CH3I adsorbate on the Si-terminated (021) surface of ZrSi2 (axis setting c < a < b) / optB88-vdW//rev-vdW-DF2 (remark: the same calculation in rev-vdW-DF2 missed its lab check) / adsorption energy (negative if bound): -0.75 eV / formation energy (against CH4(g), HI(g) and H2(g)): -0.12 eV
clean (11-20)-oriented InN surface, reaction C3H8(g) → CH(CH3)2* + H* (dissociative adsorption; CH(CH3)2 goes to the In atom and H to the N atom) at two bonded surface atoms (bare In and bare N), 1.40 nm² surface cell / r2SCAN+rVV10 (remark: the saddle covers only part of the step) / Bader charge of the reacting N atom at the transition state: -1.43 e / Bader charge of the reacting In atom at the transition state: 1.41 e / Bader charge of the reacting C atom at the transition state: -0.30 e / Bader charge of the reacting H atom at the transition state: 0.35 e
free-standing ZrO2 slab (parent phase: monoclinic P21/c, orientation: (001), cation layers: 6), 2×1 supercell, non-passivated, 2 Al_Zr and 1 V_O in each 54 Å² cell, dopants placed in the interior (middle) layers / r2SCAN+rVV10 (remark: not checked against measurements; the doped film is only metastable) / mean change on doping in the bond vectors of cation layer 1 (counted from the surface, mean of both faces): 0.11 Å / mean change on doping in the bond vectors of cation layer 2 (counted from the surface, mean of both faces): 0.18 Å / mean change on doping in the bond vectors of cation layer 3 (counted from the surface, mean of both faces): 0.47 Å
clean (10-10) facet of GaN, ordered monolayer of the sulfonic acid C8H18O3S (R-SO3H → RSO3* + H*, R = octyl, H* on a surface anion), surface density 4.06 molecules per nm², 2 in each cell / rev-vdW-DF2 (remark: not checked against measurements) / reaction energy per molecule (from the uncoated surface and the gas, negative if favourable): -4.01 eV / reaction energy per area (from the uncoated surface and the gas, negative if favourable): -16.3 eV/nm²